Simulation summary

- low-density a-InGaZnO$_{4}$ model with ρ = 5.53 g·cm⁻³, O atom (bonded to 2 In and 1 Ga; 3.05 Å from the defect) at interstitial H (charge -1; as a hydroxyl; nearest metals Ga at 2.6 Å, Ga at 2.7 Å, Zn at 2.8 Å, In at 2.9 Å and In at 3.0 Å): LAK on r²SCAN geometries (remark: such values missed their lab check; a learned potential made the glass; metals trap two of the electrons, and in HSE06 such forms are almost never as stable as charge +1; includes a lasting rearrangement of the glass) quadrupole coupling C_Q of ¹⁷O 4.59 MHz